Simulation summary

crystal & symmetry & system & functional & remark & result \\
\hline
SrCaPt$_{2}$Ge$_{6}$ (strontium calcium platinum germanide) & #38 & - & PBEsol & - & density 7.952 g/cm³; mean distance to the nearest neighbour 2.624 Å; lattice constant a 6.278 Å; lattice constant b 6.328 Å; lattice constant c 10.03 Å; mean distance from the Ca site to its 17 nearest neighbours 3.378 Å \\
Y-Sc-Zn compound YScZn$_{2}$ & #123 & - & r2SCAN & - & resistivity from phonons at 300 K (in the basal plane) 31.04 μΩ cm; resistivity from phonons at 300 K (along c) 58.79 μΩ cm; electron-phonon coupling constant λ 0.388; electrons' mean free path at 300 K 4.138 nm \\
La4SnPb3O4 & I4mm & - & HSE06 & - & lowest optical phonon at the zone centre (negative if imaginary) 31.98 cm⁻¹ \\
Ag$_{4}$Ge$_{2}$Te$_{5}$S & #8 & - & PBEsol & - & transverse speed of sound in a polycrystal 1.542 km/s; elastic Debye temperature 169.2 K \\
HfSSe & P-3m1 & - & HSE06+D3(BJ) & - & volume 22 Å³/atom \\
In$_{2}$CuO$_{4}$ (indium copper oxide) & #139 & - & optB86b-vdW & - & formation energy -1.0 eV/atom \\
TiSiO$_{4}$ & #65 & under an applied pressure of 10 GPa & PBEsol & - & lowest optical phonon at the zone centre (negative if imaginary) 135.7 cm⁻¹; mean lattice thermal conductivity at 300 K 34.61 W/(m K); mean lattice thermal conductivity at 300 K with a single isotope of each element 35.00 W/(m K) \\
Pb$_{4}$Cd$_{2}$Se$_{5}$Te & #164 & (0001) biaxial strain, ε = +0.75% & WC & - & volume 27 Å³/atom \\
TiV$_{2}$Si$_{6}$ (titanium vanadium silicide) & #21 & - & r2SCAN & - & volume 13 Å³/atom \\
Sn$_{5}$Se$_{4}$Te & #166 & - & r2SCAN & - & density 6.108 g/cm³; mean distance to the nearest neighbour 3.030 Å; lattice constant a 4.309 Å; lattice constant c 52.61 Å; mean distance from the Sn site to its 6 nearest neighbours 3.044 Å \\
Ag-Cu compound AgCu$_{5}$ & #123 & uniaxial [110] strain of +0.75% & WC & - & volume 12 Å³/atom \\
Cu$_{2}$La$_{2}$Sb$_{2}$N & #139 & - & mBEEF & - & density of states within about 0.2 eV of the Fermi level 0.629 states/eV per atom \\
Ag2ZnSiS2Se2 & Fmm2 & constrained to the Ag2ZnGeS2Se2 lattice & HSE12 & - & calculated band gap 1.8 eV \\
Sr$_{2}$InO$_{4}$ (strontium indium oxide) & #139 & - & PBEsol & - & lowest optical phonon at the zone centre (negative if imaginary) 25.49 cm⁻¹ \\
KLi$_{2}$SbS$_{4}$ & #121 & - & r2SCAN+D3(BJ) & - & volume 23 Å³/atom \\
Hf-Ir-Cu compound HfIrCu$_{4}$ & #216 & - & PET-OMat-S (machine-learned potential) & without LO-TO splitting & highest zone-center phonon 357 cm-1 \\
KAuTe$_{2}$ (potassium gold telluride) & #127 & - & PET-OMat-S (machine-learned potential) & - & shear modulus (Hill average) 7.96 GPa; Young's modulus (Hill average) 20.05 GPa; elastic constant C11 16.15 GPa; elastic constant C12 7.31 GPa; elastic constant C13 8.42 GPa; elastic constant C33 65.69 GPa \\
Hg$_{3}$Cd$_{3}$S$_{5}$Se & #156 & - & r2SCAN & - & formation energy -0.5 eV/atom \\
W$_{2}$CSi & #26 & - & PBEsol & without LO-TO splitting & highest zone-center phonon 689 cm-1 \\
HRhS$_{2}$ & #31 & (010) biaxial strain, ε$_{∥}$ = +2%, ε$_{⊥}$ = 0 & r2SCAN+D3(BJ) & - & calculated band gap 0.6 eV \\
Si$_{2}$STe$_{2}$Se & #8 & - & r2SCAN+rVV10 & - & hole mass (harmonic mean over directions) 1.144 m_e; energy of mixing from Si2SSe3 and Si2STe3 in the Cm structure 6.560 meV/atom \\
LaPdGe$_{2}$Si & #107 & (100) biaxial strain, ε = -2% & r2SCAN & - & lattice constant c 9.557 Å; density 7.243 g/cm³; mean distance to the nearest neighbour 2.583 Å; shortest distance from Ge to its first shell of neighbours 2.480 Å; longest distance from Ge to its first shell of neighbours 2.612 Å; strain normal to the (100) plane 2.136 % \\
Mg$_{2}$Cd$_{2}$STe$_{3}$ & #25 & - & r2SCAN & - & hole mass (harmonic mean over directions) 0.577 m_e \\
Cs$_{2}$CaCd$_{2}$Se$_{4}$ (cesium calcium cadmium selenide) & #12 & - & LDA & - & calculated band gap 1.3 eV \\